| compound | case | method | remark | IR intensity per cell with the field normal to the surface [km/mol] |
|---|---|---|---|---|
| Si(110) slab with H atoms on the remaining surface sites | band of the Si-H stretch of SiH2 bonded to two Si (2 modes per cell) at the reacting site before the step Si2H5* → SiH* + SiH4(g) (at two bonded surface atoms (Si-Si2H5 and Si-H)), in-plane cell area of 1.3 nm² | rev-vdW-DF2 | not checked against measurements | 1.0 |
| hydroxylated α-cristobalite SiO<sub>2</sub>(101) (single silanols, 4.9 OH/nm²) | band of the symmetric Hf-C stretch of CH bonded to two C and Hf (mixed with the skeletal bend at N bonded to two C and Hf; skeletal bend at HfH bonded to five C, N and O; 2 modes per cell) at the reacting site after the step O-Hf(C5H5)(NMe2)2* → O-HfH(C5H5)(NMe2)* + MeN=CH2 (earlier: HfCp(NMe2)3 binds at O-H and loses NMe2 as HNMe2), in-plane cell area of 1.6 nm² | PBEsol | not checked against measurements; the product may have lower forms; less sure, as it couples to atoms that were held | 0.7 |